Relaxed structures from a DFT study of a Si dangling bond (backed by three O) near the interface of SiO2 on Si0.75Ge0.25(110) strained to Si

They can include metastable forms and reference structures, such as a clean host or a free molecule. Learned potentials proposed many of the starting structures, and made any amorphous part.

A reaction's end (Ge24H9NO73Si128), relaxed in r2SCAN:
235
Lattice="10.8886 0 0 0 11.5491 0 -0.1192 0.8476 31.2664" pbc="T T T"
Si 1.491 4.127 0.532
Si 1.489 0.349 0.62
Si 7.929 2.176 0.63
Si 2.855 6.066 0.646
Si 7.969 6.107 0.604
Si 1.452 7.925 0.624
Si 2.717 9.905 0.685
Si 6.618 0.236 0.839
Si 2.881 2.238 0.772
Si 6.686 4.159 0.813
Si 6.703 8.055 0.824
Si 8.063 9.956 0.797
Si 9.488 2.219 2.448
Si 0.005 4.143 2.442
Si 9.483 6.046 2.448
Si -0.008 0.318 2.497
Ge 0.002 7.973 2.545
Si 9.521 9.943 2.616
Si 4.019 6.064 2.684
Si 3.979 9.919 2.675
Si 5.337 0.263 2.769
Si 4.045 2.204 2.773
Ge 5.403 4.145 2.788
Ge 5.387 8.01 2.776
Si 1.229 0.283 4.528
Si 8.147 2.207 4.452
Si 1.273 4.173 4.472
Si 8.189 6.059 4.478
Si 6.772 0.302 4.604
Ge 2.603 2.214 4.626
Si 6.846 4.144 4.643
Si 2.656 6.06 4.577
Si 1.285 7.956 4.586
Ge 2.632 9.913 4.616
Ge 8.17 9.916 4.595
Si 6.81 7.958 4.657
Si 9.483 6.096 6.45
Si 5.441 0.266 6.544
Si 10.838 0.254 6.494
Ge 9.453 2.178 6.464
Si 5.454 4.154 6.537
Ge 10.854 4.159 6.476
Si 4.064 6.051 6.483
Si 10.85 7.988 6.53
Si 4.065 9.906 6.545
Ge 4.061 2.217 6.575
Si 5.417 7.979 6.553
Si 9.499 9.898 6.568
Si 8.108 2.193 8.449
Ge 8.108 6.066 8.407
Ge 1.329 0.271 8.456
Si 6.773 0.269 8.474
Si 2.685 2.225 8.515
Si 1.317 4.11 8.463
Si 6.757 4.106 8.475
Ge 2.7 6.053 8.452
Si 1.32 7.999 8.459
Si 6.732 8.009 8.506
Si 2.721 9.877 8.483
Si 8.129 9.902 8.483
Si 3.994 2.201 10.45
Si 9.47 2.186 10.375
Si -0.031 4.085 10.391
Ge 5.399 4.124 10.44
Si 4.058 6.084 10.408
Ge 9.524 6.061 10.385
Si -0.002 8.018 10.415
Si 9.495 9.899 10.4
Ge 5.387 11.814 10.429
Si 10.836 11.819 10.421
Si 5.411 7.986 10.458
Si 4.017 9.861 10.452
Si 8.112 2.186 12.302
Si 1.299 4.097 12.334
Ge 2.656 6.06 12.33
Si 1.324 11.801 12.342
Si 2.66 2.183 12.379
Si 6.762 4.089 12.396
Ge 8.116 6.048 12.373
Si 1.287 8.015 12.392
Si 6.725 7.987 12.414
Si 2.688 9.895 12.4
Ge 8.142 9.894 12.373
Si 6.755 11.829 12.387
Ge 9.498 2.207 14.232
Si 4.035 2.162 14.291
Si -0.014 4.142 14.279
Si 5.403 4.064 14.314
Ge 4.078 6.058 14.307
Si 9.508 6.054 14.301
Si -0.051 7.972 14.34
Ge -0.004 11.773 14.331
Si 5.398 11.816 14.312
Si 5.405 8.024 14.37
Si 4.01 9.91 14.373
Si 9.465 9.859 14.363
Si 1.431 4.084 16.138
Si 2.753 2.153 16.249
Ge 8.18 2.181 16.25
Si 2.7 6.022 16.235
Ge 8.056 6.04 16.195
Si 6.733 11.816 16.247
Si 6.716 4.078 16.252
Si 8.06 9.899 16.252
Si 1.329 11.832 16.323
Ge 1.279 7.96 16.352
Si 6.674 8.009 16.36
Si 2.688 9.908 16.362
Si 0.166 4.177 18.058
Si 9.491 5.918 18.059
Si 4.087 2.164 18.203
Si 9.645 2.304 18.159
Si 5.412 4.096 18.219
Si 4.008 5.982 18.167
Si 10.637 7.956 18.245
Si 9.38 9.953 18.173
Si 5.43 11.783 18.207
Si 5.271 7.929 18.327
Si -0.057 11.79 18.252
Si 3.982 9.956 18.365
H 3.162 2.156 19.376
O 8.589 2.717 19.358
O 8.591 5.469 19.375
O 1.028 4.321 19.475
O 3.058 6.012 19.512
O 6.404 11.714 19.538
O 6.356 4.093 19.581
O 8.497 10.092 19.566
O 0.837 11.567 19.619
O 6.098 7.639 19.744
O 3.106 10.248 19.745
Si 7.934 4.09 19.926
Si 1.895 5.338 20.399
Si 0.254 7.907 20.524
Si 7.38 10.826 20.47
Si 1.754 10.627 20.571
O 0.986 6.529 21.003
O 1.054 9.236 20.998
H 9.819 7.942 21.173
Si 6.084 8.131 21.282
O 6.593 9.67 21.285
O 8.225 4.043 21.491
O 2.539 4.519 21.621
O 8.021 11.841 21.55
O 4.592 8.126 21.933
O 1.955 11.441 21.943
O 6.972 7.137 22.227
O 3.091 2.097 22.526
O 4.975 3.944 22.553
Si 3.37 3.679 22.689
Si 8.734 4.538 22.922
O 9.184 6.1 22.953
Si 7.692 0.765 23.059
Si 2.11 0.965 23.137
O 6.576 1.934 23.114
O 9.991 3.67 23.414
Si 8.096 7.217 23.412
Si 4.419 8.282 23.54
Si 6.088 3.389 23.603
O 8.408 8.809 23.557
O 0.741 1.651 23.67
O 9.055 1.238 23.754
O 7.394 4.315 23.833
O 3.201 9.259 23.916
O 7.038 11.103 23.879
O 5.809 8.852 24.139
Si 10.227 2.253 24.172
O 2.921 4.043 24.214
O 4.064 6.825 24.175
Si 7.233 9.592 24.408
O 2.796 11.784 24.418
H 0.414 9.296 24.833
O 0.862 10.142 24.877
Si 2.471 10.277 24.948
O 5.317 3.3 25.042
O 7.822 6.812 24.982
Si 3.849 3.816 25.524
H 5.537 0.925 25.666
Si 3.581 6.705 25.722
O 10.117 2.538 25.773
O 1.985 6.991 25.832
O 7.58 9.646 25.96
O 10.273 7.191 26.079
Si 8.801 6.496 26.237
O 9.082 4.899 26.297
O 3.934 5.23 26.296
H 8.122 11.805 26.427
O 3.229 2.682 26.483
O 4.402 7.808 26.539
O 3.03 10.061 26.453
N 5.907 0.942 26.614
H 6.45 1.797 26.704
Si 9.459 3.46 26.927
Si 0.78 7.089 26.903
Si 7.013 10.921 26.917
O 5.521 10.158 27.133
H 5.1 0.99 27.232
Si 4.229 9.271 27.225
O 8.102 2.843 27.601
O 8.133 7.043 27.597
O 1.351 1.351 27.796
O 0.995 8.376 27.84
Si 2.614 2.334 27.929
O 0.826 5.824 27.888
O 10.458 3.617 28.196
O 7.433 10.887 28.523
O 9.843 12.085 28.588
O 2.159 3.698 28.671
O 9.676 9.479 28.703
O 3.752 1.556 28.8
Si 0.764 4.514 28.805
O 3.903 8.909 28.782
O 7.413 4.985 28.943
Si 7.469 3.392 28.998
Si 7.444 6.588 28.976
Si 0.351 9.232 29.033
Si 0.518 12.168 28.971
O 5.937 2.881 29.067
O 5.932 7.156 29.082
O 1.107 10.665 29.126
Si 8.91 10.854 29.113
Si 4.77 8.018 29.819
Si 4.789 2.125 29.914
O 8.318 2.918 30.302
O 8.338 7.029 30.27
O 0.674 1.389 30.39
O 0.531 4.888 30.361
O 0.49 8.535 30.485
O 3.764 7.016 30.613
O 8.899 10.925 30.729
O 5.487 0.958 30.781
H 3.543 10.773 30.811
O 3.962 3.11 30.886
O 5.496 9.022 30.856
H 5.583 5.046 30.971

A reaction's end (Ge24H9NO73Si128), relaxed in r2SCAN:
235
Lattice="10.8886 0 0 0 11.5491 0 -0.1192 0.8476 31.2664" pbc="T T T"
Si 1.483 0.345 0.643
Si 1.471 4.106 0.55
Si 7.927 6.114 0.626
Si 1.432 7.916 0.623
Si 7.906 2.18 0.653
Si 2.818 6.043 0.694
Si 2.699 9.896 0.701
Si 6.595 0.24 0.849
Si 2.878 2.228 0.788
Si 6.659 4.158 0.833
Si 6.649 8.056 0.829
Si 8.021 9.95 0.796
Si 10.857 0.314 2.506
Si 9.463 2.216 2.467
Si 10.865 4.137 2.451
Si 9.458 6.046 2.456
Ge 10.873 7.969 2.549
Si 9.498 9.936 2.606
Si 3.985 6.067 2.723
Si 3.951 9.923 2.694
Si 5.311 0.266 2.779
Si 4.023 2.208 2.796
Ge 5.375 4.151 2.807
Ge 5.352 8.013 2.79
Si 1.201 0.285 4.54
Si 8.122 2.208 4.467
Si 1.245 4.175 4.484
Si 8.167 6.062 4.488
Si 6.749 0.302 4.611
Ge 2.575 2.216 4.641
Si 2.626 6.062 4.608
Si 1.259 7.96 4.598
Ge 2.605 9.917 4.633
Ge 8.15 9.917 4.593
Si 6.824 4.148 4.656
Si 6.788 7.961 4.662
Si 10.813 0.26 6.505
Ge 9.428 2.183 6.479
Si 5.432 4.158 6.549
Ge 10.829 4.164 6.488
Si 4.042 6.057 6.504
Si 9.46 6.103 6.46
Si 10.825 7.995 6.54
Si 5.419 0.27 6.552
Ge 4.038 2.221 6.585
Si 5.396 7.985 6.561
Si 4.043 9.911 6.557
Si 9.474 9.904 6.572
Ge 8.085 6.074 8.415
Ge 1.307 0.28 8.465
Si 6.751 0.277 8.482
Si 2.664 2.233 8.526
Si 8.085 2.202 8.463
Si 1.297 4.119 8.472
Si 6.736 4.114 8.486
Ge 2.679 6.062 8.47
Si 1.3 8.008 8.468
Si 6.71 8.018 8.515
Si 2.7 9.886 8.495
Si 8.107 9.91 8.489
Si 9.45 2.198 10.387
Si 10.838 4.096 10.4
Si 4.038 6.095 10.425
Ge 9.505 6.072 10.39
Si -0.021 8.029 10.422
Si 9.475 9.91 10.405
Ge 5.367 11.825 10.437
Si 10.816 11.83 10.431
Si 3.974 2.212 10.459
Ge 5.379 4.135 10.453
Si 5.391 7.997 10.469
Si 3.997 9.873 10.463
Si 8.096 2.2 12.315
Si 1.28 4.11 12.341
Ge 2.638 6.073 12.346
Si 2.64 2.197 12.388
Si 6.745 4.103 12.406
Ge 8.098 6.062 12.377
Si 1.269 8.028 12.399
Si 6.707 8.002 12.424
Si 2.668 9.909 12.411
Ge 8.125 9.908 12.378
Si 1.305 11.815 12.352
Si 6.738 11.843 12.392
Ge 9.482 2.224 14.248
Si 4.019 2.179 14.297
Si 5.388 4.08 14.324
Si -0.03 4.159 14.286
Ge 4.063 6.074 14.323
Si 9.491 6.071 14.301
Si 10.823 7.989 14.347
Ge -0.021 11.789 14.343
Si 5.38 11.832 14.312
Si 5.388 8.042 14.381
Si 3.993 9.927 14.382
Si 9.448 9.874 14.367
Si 1.42 4.106 16.141
Ge 8.037 6.061 16.189
Si 6.714 11.832 16.245
Si 2.741 2.175 16.255
Ge 8.16 2.198 16.265
Si 6.701 4.097 16.262
Si 2.692 6.041 16.257
Si 8.041 9.916 16.253
Si 1.319 11.854 16.331
Ge 1.271 7.979 16.355
Si 6.653 8.027 16.374
Si 2.677 9.928 16.375
Si 9.478 5.947 18.043
Si 0.146 4.199 18.051
Si 4.074 2.187 18.209
Si 9.627 2.329 18.172
Si 5.404 4.115 18.234
Si 3.996 5.997 18.197
Si 10.628 7.979 18.241
Si 9.376 9.976 18.161
Si 5.414 11.803 18.205
Si -0.068 11.816 18.257
Si 5.26 7.949 18.354
Si 3.968 9.976 18.382
H 3.148 2.174 19.383
O 8.592 2.759 19.384
O 8.565 5.512 19.353
O 1.003 4.343 19.47
O 3.056 6.004 19.549
O 6.408 11.75 19.519
O 6.349 4.115 19.594
O 8.498 10.116 19.555
O 0.817 11.582 19.629
O 6.096 7.672 19.769
O 3.09 10.271 19.762
Si 7.929 4.136 19.932
Si 1.868 5.341 20.412
Si 0.236 7.922 20.522
Si 7.395 10.877 20.452
Si 1.734 10.645 20.583
O 0.966 6.544 21.006
O 1.038 9.249 21.006
H 9.801 7.957 21.174
Si 6.105 8.19 21.298
O 6.61 9.727 21.278
O 8.238 4.141 21.493
O 8.054 11.914 21.499
O 2.468 4.499 21.641
O 4.625 8.179 21.973
O 1.924 11.455 21.959
O 7.002 7.227 22.263
O 3.066 2.094 22.587
O 4.921 3.983 22.55
Si 3.325 3.686 22.712
Si 8.707 4.607 22.946
Si 7.664 0.833 23
O 6.553 2.002 23.006
O 9.172 6.164 23.031
Si 2.052 0.973 23.164
O 9.958 3.727 23.437
Si 8.085 7.285 23.485
Si 6.054 3.421 23.579
Si 4.451 8.308 23.579
O 0.677 1.679 23.653
O 8.418 8.871 23.68
O 6.997 11.132 23.735
O 8.991 1.303 23.763
O 7.348 4.365 23.821
O 3.24 9.291 23.938
Si 10.179 2.301 24.175
O 2.888 4.066 24.235
O 4.077 6.847 24.194
O 5.824 8.88 24.225
Si 7.21 9.708 24.421
H 0.531 9.062 24.499
O 2.656 11.77 24.472
O 0.826 9.928 24.788
Si 2.406 10.237 24.948
O 5.295 3.299 25.019
O 7.77 6.85 25.037
Si 3.838 3.807 25.529
Si 3.543 6.689 25.721
O 10.088 2.575 25.78
O 1.943 6.977 25.804
H 10.101 11.059 25.844
H 5.511 1.07 25.858
O 7.505 9.927 25.986
O 10.235 7.186 26.102
H 9.797 11.632 26.202
O 9.027 4.916 26.337
O 3.919 5.226 26.301
Si 8.759 6.51 26.276
N 6.318 0.871 26.422
O 3.226 2.67 26.479
O 2.892 10.029 26.485
O 4.313 7.804 26.577
H 6.833 1.696 26.677
Si 0.755 7.087 26.899
Si 9.448 3.484 26.954
Si 6.672 10.9 27.01
Si 4.022 9.213 27.314
O 5.322 10.113 27.344
O 8.117 2.84 27.645
O 8.09 7.084 27.627
O 1.351 1.355 27.798
O 0.971 8.374 27.837
Si 2.631 2.322 27.93
O 0.84 5.831 27.891
O 10.468 3.633 28.2
O 7.491 11.018 28.396
O 9.855 12.121 28.62
O 2.172 3.696 28.664
O 9.663 9.503 28.687
O 3.727 1.543 28.832
Si 0.785 4.517 28.806
O 7.412 4.994 28.947
O 3.728 8.794 28.858
Si 7.45 3.398 29.022
Si 7.399 6.595 28.995
Si 0.334 9.236 29.03
Si 0.536 12.178 28.985
O 5.918 2.913 29.101
O 5.874 7.141 29.084
O 1.1 10.664 29.127
Si 8.912 10.884 29.086
Si 4.781 2.112 29.913
Si 4.707 7.964 29.857
O 8.303 2.934 30.329
O 8.282 7.053 30.289
O 0.687 1.389 30.406
O 0.543 4.889 30.362
O 0.462 8.541 30.485
O 3.771 6.939 30.694
O 8.809 10.917 30.695
O 5.493 0.945 30.775
O 5.451 9.009 30.844
H 3.531 10.779 30.833
O 3.964 3.085 30.916
H 5.569 5.033 30.981

A reaction's end (Ge24H9NO73Si128), relaxed in HSE06:
235
Lattice="10.8886 0 0 0 11.5491 0 -0.1192 0.8476 31.2664" pbc="T T T"
Si 1.494 0.324 0.639
Si 1.516 4.11 0.557
Si 7.963 6.082 0.642
Si 7.938 2.171 0.657
Si 2.877 6.045 0.704
Si 1.49 7.91 0.703
Si 2.74 9.894 0.742
Si 2.899 2.209 0.786
Si 8.079 9.934 0.829
Si 6.644 0.22 0.871
Si 6.684 4.14 0.86
Si 6.709 8.039 0.853
Si 0.004 0.308 2.52
Si 9.501 2.208 2.472
Si 0.022 4.127 2.462
Si 9.496 6.027 2.472
Ge 0.015 7.954 2.595
Si 9.543 9.929 2.641
Si 4.04 6.048 2.733
Si 3.999 9.914 2.721
Si 5.356 0.254 2.798
Si 4.048 2.182 2.798
Ge 5.408 4.122 2.834
Ge 5.399 7.999 2.81
Si 8.167 2.196 4.475
Si 1.287 4.164 4.493
Si 8.205 6.045 4.499
Si 1.237 0.272 4.552
Si 6.79 0.295 4.63
Si 2.671 6.048 4.614
Si 1.303 7.944 4.628
Ge 8.187 9.908 4.618
Ge 2.613 2.201 4.654
Si 6.866 4.13 4.676
Si 6.831 7.946 4.683
Ge 2.646 9.906 4.653
Si 10.852 0.243 6.516
Ge 9.471 2.169 6.486
Ge -0.017 4.152 6.497
Si 4.085 6.042 6.51
Si 9.5 6.09 6.466
Si 5.461 0.258 6.567
Ge 4.079 2.209 6.596
Si 5.474 4.146 6.563
Si -0.025 7.98 6.56
Si 5.436 7.971 6.576
Si 4.088 9.899 6.572
Si 9.515 9.889 6.591
Ge 8.123 6.062 8.419
Ge 1.349 0.265 8.472
Si 6.794 0.264 8.492
Si 2.703 2.221 8.534
Si 8.125 2.189 8.468
Si 1.337 4.106 8.481
Si 6.776 4.1 8.497
Ge 2.719 6.05 8.477
Si 1.34 7.996 8.48
Si 6.749 8.006 8.527
Si 2.742 9.871 8.505
Si 8.146 9.897 8.502
Si 9.49 2.185 10.387
Si -0.011 4.081 10.405
Si 4.079 6.085 10.432
Ge 9.547 6.06 10.391
Si 0.02 8.02 10.43
Si 9.514 9.897 10.414
Si -0.036 11.817 10.433
Ge 5.405 11.812 10.443
Si 4.011 2.199 10.465
Ge 5.416 4.122 10.46
Si 5.431 7.985 10.479
Si 4.037 9.857 10.469
Si 8.133 2.189 12.31
Si 1.32 4.097 12.344
Si 1.346 11.799 12.347
Si 2.676 2.182 12.389
Si 6.783 4.09 12.411
Ge 8.136 6.05 12.373
Ge 2.676 6.062 12.354
Si 1.308 8.02 12.402
Si 6.744 7.988 12.433
Si 2.709 9.896 12.412
Ge 8.163 9.894 12.386
Si 6.778 11.832 12.397
Ge 9.527 2.213 14.233
Si 4.057 2.165 14.291
Si 5.423 4.065 14.324
Si 0.013 4.151 14.287
Ge 4.099 6.061 14.335
Si 9.535 6.061 14.291
Si -0.025 7.976 14.347
Ge 0.016 11.772 14.332
Si 5.417 11.82 14.312
Si 5.424 8.029 14.389
Si 4.032 9.915 14.38
Si 9.484 9.856 14.376
Si 1.464 4.095 16.141
Si 2.782 2.164 16.245
Ge 8.203 2.184 16.244
Ge 8.074 6.049 16.17
Si 6.755 11.819 16.238
Si 6.744 4.081 16.252
Si 2.733 6.03 16.276
Si 8.068 9.896 16.256
Si 1.359 11.845 16.311
Ge 1.305 7.968 16.358
Si 6.681 8.009 16.386
Si 2.71 9.92 16.364
Si 9.519 5.927 18.019
Si 9.672 2.316 18.145
Si 0.195 4.183 18.054
Si 4.118 2.176 18.192
Si 5.456 4.095 18.225
Si 4.041 5.968 18.22
Si 10.649 7.964 18.234
Si 9.4 9.968 18.162
Si -0.038 11.801 18.219
Si 5.454 11.795 18.193
Si 5.274 7.943 18.37
Si 3.998 9.979 18.368
O 8.628 2.737 19.347
O 8.581 5.492 19.304
H 3.196 2.165 19.366
O 1.045 4.314 19.473
O 6.434 11.742 19.514
O 6.393 4.082 19.588
O 3.131 5.912 19.587
O 8.543 10.146 19.564
O 0.844 11.559 19.583
O 3.131 10.299 19.744
O 6.093 7.71 19.799
Si 7.977 4.113 19.902
Si 1.914 5.289 20.437
Si 0.288 7.892 20.505
Si 1.756 10.635 20.547
Si 7.431 10.897 20.457
O 1.103 9.218 20.947
O 1.023 6.519 20.984
H 9.864 7.94 21.17
Si 6.113 8.23 21.324
O 6.658 9.752 21.298
O 8.351 4.129 21.445
O 8.069 11.952 21.502
O 2.463 4.454 21.693
O 1.873 11.443 21.927
O 4.634 8.259 21.998
O 6.983 7.259 22.299
O 3.037 2.03 22.58
O 4.908 3.897 22.564
Si 3.321 3.607 22.749
Si 8.709 4.662 22.901
Si 7.736 0.873 23.011
O 9.194 6.214 22.968
Si 1.963 0.959 23.133
O 6.695 2.09 23.082
O 0.659 1.815 23.545
O 9.893 3.783 23.515
Si 8.107 7.301 23.483
Si 6.075 3.481 23.612
Si 4.452 8.37 23.602
O 7.309 4.523 23.706
O 8.427 8.887 23.666
O 9.068 1.272 23.795
O 7.08 11.18 23.775
O 3.222 9.331 23.965
Si 10.187 2.348 24.188
O 4.109 6.904 24.216
O 5.824 8.967 24.236
O 2.94 3.996 24.283
H 4.81 11.572 24.303
Si 7.245 9.731 24.415
O 2.291 11.687 24.485
N 4.777 0.87 24.848
H 0.429 8.807 24.836
O 0.715 9.718 24.89
O 7.858 6.868 25.045
Si 2.261 10.154 24.977
O 5.423 3.521 25.101
H 5.688 1.005 25.248
H 4.128 0.737 25.604
Si 3.909 3.842 25.577
Si 3.588 6.742 25.745
O 10.133 2.561 25.802
O 1.988 7.026 25.835
O 7.58 9.919 25.983
O 10.295 7.162 26.166
O 3.914 5.28 26.328
Si 8.811 6.49 26.298
O 9.062 4.897 26.355
O 2.855 10.028 26.493
O 3.312 2.726 26.575
O 4.369 7.876 26.577
H 6.835 12.25 26.687
Si 9.473 3.462 26.973
Si 0.82 7.048 26.95
Si 6.803 10.842 27.073
O 5.304 10.304 27.223
Si 4.064 9.296 27.287
O 8.12 7.048 27.643
O 8.147 2.815 27.652
O 1.391 1.325 27.825
O 0.929 5.754 27.877
O 1.051 8.292 27.936
Si 2.666 2.303 27.982
O 10.489 3.618 28.225
O 7.506 10.734 28.52
O 9.879 11.991 28.576
O 2.182 3.636 28.761
Si 0.81 4.482 28.839
O 3.857 8.897 28.847
O 9.736 9.395 28.769
O 3.755 1.498 28.871
O 7.369 4.965 28.939
Si 7.463 3.371 29.013
Si 7.416 6.561 29.005
Si 0.554 12.119 28.982
O 5.947 2.841 29.101
O 5.912 7.156 29.094
Si 0.412 9.179 29.1
O 1.149 10.62 29.144
Si 8.97 10.765 29.144
Si 4.815 2.073 29.943
Si 4.762 8.004 29.858
O 8.316 2.941 30.333
O 8.306 6.985 30.303
O 0.664 1.318 30.415
O 0.567 4.903 30.381
O 0.537 8.523 30.563
O 3.778 7.003 30.668
O 8.895 10.894 30.745
O 5.53 0.915 30.809
O 4.008 3.055 30.94
O 5.513 9.007 30.874
H 3.567 10.751 30.871
H 5.587 5.031 31.013

A reaction's end (Ge24H9NO73Si128), relaxed in HSE06:
235
Lattice="10.8886 0 0 0 11.5491 0 -0.1192 0.8476 31.2664" pbc="T T T"
Si 1.519 4.073 0.584
Si 1.475 7.891 0.637
Si 1.536 0.319 0.673
Si 7.95 2.163 0.73
Si 2.856 6.015 0.728
Si 7.97 6.092 0.652
Si 2.744 9.868 0.736
Si 2.931 2.203 0.823
Si 6.699 8.037 0.844
Si 8.064 9.942 0.802
Si 6.632 0.223 0.901
Si 6.703 4.139 0.878
Si 0.012 0.292 2.529
Si 9.51 2.192 2.521
Si 0.017 4.114 2.476
Si 9.5 6.022 2.479
Ge 0.025 7.945 2.565
Si 9.542 9.915 2.614
Si 3.992 9.9 2.726
Si 5.349 0.241 2.823
Si 4.073 2.185 2.827
Ge 5.413 4.137 2.845
Si 4.025 6.052 2.753
Ge 5.399 7.995 2.81
Si 8.162 2.187 4.502
Si 1.288 4.16 4.502
Si 8.211 6.042 4.506
Si 1.24 0.262 4.56
Si 6.793 0.28 4.642
Si 2.667 6.046 4.633
Si 1.298 7.939 4.617
Ge 8.195 9.896 4.605
Ge 2.612 2.196 4.661
Si 6.87 4.131 4.686
Si 6.833 7.94 4.683
Ge 2.645 9.895 4.661
Si 10.853 0.238 6.522
Ge 9.47 2.163 6.503
Ge -0.019 4.146 6.504
Si 4.086 6.039 6.521
Si 9.502 6.086 6.473
Si 5.461 0.249 6.575
Ge 4.081 2.202 6.601
Si 5.473 4.141 6.57
Si -0.024 7.976 6.556
Si 5.439 7.966 6.578
Si 4.088 9.891 6.578
Si 9.516 9.883 6.586
Ge 8.123 6.057 8.423
Ge 1.351 0.26 8.478
Si 6.793 0.259 8.498
Si 2.705 2.216 8.538
Si 8.124 2.183 8.479
Si 1.34 4.101 8.483
Si 6.776 4.096 8.503
Ge 2.72 6.046 8.483
Si 1.341 7.992 8.478
Si 6.75 8.003 8.529
Si 2.742 9.866 8.509
Si 8.147 9.893 8.498
Si 9.491 2.18 10.393
Si -0.011 4.077 10.404
Si 4.08 6.082 10.434
Ge 9.547 6.057 10.392
Si 0.02 8.016 10.427
Si 9.516 9.894 10.409
Si -0.034 11.813 10.438
Ge 5.404 11.807 10.447
Si 4.012 2.195 10.469
Ge 5.416 4.118 10.465
Si 5.432 7.982 10.481
Si 4.037 9.853 10.474
Si 8.133 2.185 12.312
Si 1.32 4.095 12.34
Si 2.675 2.18 12.391
Si 6.786 4.086 12.414
Ge 8.136 6.047 12.374
Ge 2.675 6.061 12.351
Si 1.307 8.017 12.399
Si 6.746 7.987 12.434
Si 2.706 9.893 12.415
Ge 8.165 9.893 12.38
Si 1.345 11.797 12.354
Si 6.778 11.828 12.398
Ge 9.524 2.209 14.236
Si 4.057 2.163 14.292
Si 0.01 4.147 14.278
Si 5.423 4.062 14.325
Ge 4.105 6.061 14.324
Si 9.533 6.059 14.291
Si -0.025 7.974 14.344
Ge 0.02 11.772 14.344
Si 5.415 11.817 14.311
Si 5.426 8.032 14.39
Si 4.03 9.914 14.381
Si 9.487 9.856 14.367
Si 1.467 4.09 16.122
Si 2.786 2.16 16.249
Ge 8.194 2.18 16.243
Ge 8.062 6.054 16.163
Si 8.074 9.903 16.245
Si 6.747 11.816 16.239
Si 6.738 4.082 16.256
Si 2.734 6.026 16.256
Ge 1.312 7.965 16.349
Si 1.363 11.842 16.328
Si 6.682 8.019 16.387
Si 2.714 9.917 16.369
Si 0.175 4.187 18.013
Si 9.51 5.934 18.003
Si 9.668 2.312 18.136
Si 9.414 9.968 18.144
Si 4.122 2.176 18.2
Si 5.454 4.101 18.234
Si 4.036 5.976 18.198
Si 10.653 7.965 18.217
Si -0.026 11.806 18.248
Si 5.45 11.788 18.2
Si 5.275 7.941 18.371
Si 3.991 9.973 18.382
O 8.625 2.739 19.335
O 8.592 5.495 19.302
H 3.195 2.165 19.369
O 1.02 4.337 19.431
O 3.093 5.962 19.543
O 8.533 10.105 19.532
O 6.439 11.723 19.514
O 6.401 4.095 19.592
O 0.845 11.587 19.628
O 6.074 7.674 19.806
O 3.113 10.285 19.755
Si 7.987 4.117 19.897
Si 1.88 5.324 20.384
Si 7.439 10.861 20.438
Si 0.257 7.911 20.495
Si 1.753 10.639 20.578
O 0.99 6.536 20.966
O 1.063 9.235 20.963
H 9.828 7.947 21.154
Si 6.109 8.205 21.328
O 6.668 9.718 21.28
O 8.378 4.117 21.436
O 8.108 11.897 21.478
O 2.436 4.473 21.621
O 4.635 8.263 22.01
O 1.912 11.412 21.98
O 6.978 7.234 22.307
O 3.058 2.06 22.518
O 4.895 3.935 22.464
Si 3.307 3.646 22.663
O 6.65 2.036 22.943
Si 8.712 4.615 22.911
Si 7.723 0.833 22.971
O 9.181 6.171 23.004
Si 2.064 0.958 23.156
Si 6.05 3.427 23.491
O 9.889 3.706 23.515
Si 8.091 7.271 23.502
O 0.709 1.694 23.647
Si 4.449 8.357 23.615
O 7.272 4.473 23.664
O 8.41 8.862 23.683
O 7 11.162 23.712
O 9.067 1.221 23.753
O 3.218 9.305 24.006
Si 10.201 2.271 24.201
O 2.877 4.015 24.191
O 4.084 6.879 24.187
O 5.819 8.933 24.275
Si 7.226 9.738 24.401
O 2.728 11.807 24.466
H 0.495 9.244 24.846
O 5.283 3.279 24.92
O 0.888 10.092 25.046
Si 2.488 10.308 25.042
O 7.827 6.823 25.056
H 7.705 2.972 25.302
Si 3.846 3.779 25.47
H 7.516 2.303 25.561
H 5.564 0.816 25.663
Si 3.547 6.67 25.703
O 10.17 2.512 25.812
O 1.949 6.947 25.81
O 7.589 10.006 25.943
O 3.934 5.197 26.234
O 10.265 7.115 26.16
Si 8.789 6.442 26.305
N 6.197 0.763 26.443
O 9.04 4.845 26.36
O 3.286 2.657 26.471
O 3.121 10.111 26.531
O 4.308 7.752 26.596
Si 0.795 7.063 26.935
Si 9.512 3.424 26.982
Si 6.723 10.835 27.045
H 6.023 1.513 27.09
Si 4.13 9.153 27.366
O 5.546 9.849 27.5
O 8.106 7.017 27.649
O 1.456 1.333 27.833
O 8.246 2.78 27.768
O 0.995 8.388 27.823
Si 2.718 2.321 27.934
O 0.938 5.855 27.971
O 10.581 3.638 28.176
O 7.572 11.09 28.385
O 9.958 12.102 28.608
O 2.265 3.694 28.664
O 9.708 9.51 28.725
O 3.835 1.56 28.825
Si 0.875 4.505 28.826
O 3.761 8.728 28.892
O 7.47 4.95 29.015
Si 7.436 6.546 29.033
Si 0.382 9.228 29.044
Si 0.627 12.156 29.004
Si 7.554 3.359 29.102
O 5.907 7.073 29.129
Si 8.979 10.909 29.095
O 6.024 2.851 29.159
O 1.171 10.638 29.151
Si 4.75 7.913 29.893
Si 4.844 2.105 29.959
O 8.319 7.027 30.316
O 0.76 1.355 30.431
O 8.386 2.924 30.428
O 0.62 4.834 30.387
O 0.52 8.522 30.491
O 3.818 6.9 30.744
O 8.835 10.955 30.698
O 5.515 0.932 30.84
O 4.003 3.076 30.938
O 5.499 8.966 30.864
H 3.583 10.751 30.875
H 5.616 4.993 31.025
